Simulation summary

Task: estimate the PBEsol result for Sb substituting for Ge in Na2CdGeSe4 (space group I-4) (1 in 4).
Answer: total magnetic moment per cell 0.926 μ_B and largest on-site spin moment 0.127 μ_B

Q: What does r²SCAN+rVV10 give for the Ni_{Co} defect in CoIr2Mo (space group Cmcm) (site fraction 1/8)?
A: The density of states within about 0.4 eV of the Fermi energy is 0.818 states/eV per atom.

Q: What does r²SCAN+D3(BJ)-ATM give for the Ti_{Y} defect (9-fold site) in I3Y2 (space group C2/m) (site fraction 1/12)?
A: The substitution energy E_sub is 1.55 eV.

Q: What does PBEsol give for the (110) surface of HfNb2CN2 (space group I4mm) (4.4 Å film)?
A: The E_surf is 1.64 J/m².